Computed values

## alpha-cristobalite SiO2 (101) surface, single silanol coverage 4.9 /nm², reaction O-WF5* + SiH4 → O-WHF4* + SiH3F (ligand swap with a co-reactant; following O-H* + WF6 → O-WF5* + HF; the grafted W is bonded to one O of the surface), 1.63 nm² supercell
r²SCAN+rVV10 results
remark: not checked against measurements
adsorption energy prior to reaction, negative for binding: -0.28 eV
energy of reaction between isolated reactants and isolated products: 0.46 eV
energy of the separated products relative to the separated reactants, at the best site found: 0.38 eV
product-complex energy relative to the separated reactants (products adsorbed, not yet desorbed): 0.18 eV
E_des of the gaseous product: 0.29 eV

## 4-atom Al cluster on TiN(111) capped by 1 ML O occupying the N sites of the following layer, lowest-energy structure found, unreacted with the surface
GGA-PBEsol results
remark: the same calculation in r2SCAN+rVV10 missed its lab check; a larger cell may hold a lower, longer shape; an idealized termination
−E_form per atom of the adsorbed cluster, relative to isolated adatoms (positive = stable): -0.08 eV
energy to remove one atom from the cluster as an isolated adatom: 0.08 eV
ΔE per atom relative to bulk metal: 0.16 eV
E_b = (E_slab + n E_atom − E_cluster/slab)/n: 3.65 eV
energy to split into supported clusters of 2 and 2 atoms: 0.02 eV

## added hydrogen atom in amorphous Ta50N32O18, single-cell value, topmost saddle of the optimal percolation path, neighbors Ta (1.86 Å), Ta (1.93 Å), Ta (1.96 Å)
r²SCAN results
remark: a learned potential made the glass
H Bader charge: -0.58 e
approximate volume change per added H atom: 2.4 Å³
greatest distance moved by a host atom (one of the tantalum atoms): 0.09 Å

## Zn replacing Al at the (112)[1-10] STGB in θ-CuAl2, areal solute density 1/0.83 nm⁻²
GGA-PBEsol results
remark: not checked against measurements; the fracture surfaces are metastable
change in ideal work of separation per segregant atom, Rice-Wang thermodynamic model, segregant at its most favourable site on either fracture surface (negative if embrittling): -0.13 eV

## diamond cubic silicon, In–B complex (In_Si–B_Si), charge -1, C3v symmetry, local vibrational mode: the only one, 2-fold degenerate
HSE06 at r²SCAN's lattice results
harmonic mode frequency ω (64-site supercell, Brillouin zone sampled at one point): 663 cm-1

## gaseous SnF(NH2)3⁻, doublet, anion of: triamidofluorotin
ωB97X-D3(BJ) results
lowest Hirshfeld spin population (N_α − N_β) of one amido ligand: 0.04
max. Hirshfeld spin on one NH2 ligand: 0.23

## bare Ru(0001), reaction Hf(NMe2)4 → C8H23HfN4* + H* (by C-H scission; Hf(NMe2)4 = tetrakis(dimethylamido)hafnium) at a full inhibitor layer of butanoic acid (bound by nPrCOOH → C4H7O2* + ½ H2; 6.3 per nm²), less one molecule per cell,, 1.57 nm² cell, gas at 10 Pa
transition-state theory on optB88-vdW//r²SCAN+rVV10 results
remark: not checked against measurements; with estimated vibrations
E_a(from adsorbed state, 250 °C) in the Arrhenius rate law: 2.17 eV
base-10 logarithm of the unimolecular rate constant from the adsorbed state in s⁻¹ at 250 °C: -12.3
log10 of the reactive sticking probability at 250 °C: -25.0

## a-SiOₓ (x = 1.5, Si44O66 model), reaction Si-O + H2O → Si-OH + H-O of one molecule with one Si-O bond, at one 1.64 Å bond picked for a low transition state, with the attacked Si bonded to 3 O and 1 Si, and the leaving O to 2 Si at an angle of 141° to the bond, with the molecule beside it, before it reacts
r²SCAN+rVV10 results
remark: the glass is a bond-switching model
distance between the attacked Si and the leaving O: 1.64 Å
Si–O distance (attacked atom to the molecule's O): 3.99 Å
O(molecule)–H(transferred) distance: 0.97 Å
distance between the leaving O and the transferred H: 3.49 Å

## bare W(110) surface, HfCl4 adsorbed on a full inhibitor layer of benzenethiol (bound by PhSH → C6H5* + S* + ½ H2; 2.0 per nm²), less one molecule per cell,, surface cell area 1.48 nm²
optB88-vdW//r²SCAN+rVV10 results
remark: not checked against measurements
molecular adsorption energy (negative if bound): -2.38 eV

## amorphous Ga-Zn oxide (Ga:Zn = 1:5), Ga atom (neighbours O at 1.80, 1.84, 1.87 and 1.90 Å; nearest metal Zn at 2.69 Å; 2.67 Å from the defect) at an O vacancy holding two H (charge +1; as two H on metals; the missing O was bonded to 2 Ga and 1 Zn; nearest metals Ga at 1.7 Å, Zn at 1.8 Å, Ga at 2.9 Å, Zn at 3.5 Å and Zn at 3.5 Å)
HSE06 on r²SCAN geometries results
remark: a learned potential made the glass; this form is never the stable one in HSE06
s-orbital spin population in the atom's PAW sphere: -0.002 electrons
spin-up minus spin-down p occupancy of the atom's PAW sphere: -0.003 electrons
l = 2 spin population in the atom's PAW augmentation sphere: 0.001 electrons

## reaction Co(EtCp)* + H* → Co* + EtCpH* on Al/Co-terminated CoAl(110), EtCpH: 1-ethylcyclopentadiene
rev-vdW-DF2 results
remark: the saddle is only one stage's, and another may be higher; DFT didn't follow the whole path
Co–C distance in the transition state, breaking bond: 2.60 Å
transition-state C–H distance for the bond being formed: 1.11 Å
rigid-slab imaginary frequency at the first-order saddle point, given as a positive number: 89 cm-1
Bader charge on the adsorbate in the transition state (net): -1.22 e
ΔZPE‡ (forward): 0.06 eV

## gas-phase electron-impact dissociative ionization SiS + e⁻ → S⁺ + Si + 2e⁻
CCSD(T)//ωB97X-D3(BJ) results
remark: not checked against measurements
thermochemical threshold at 0 K: 16.46 eV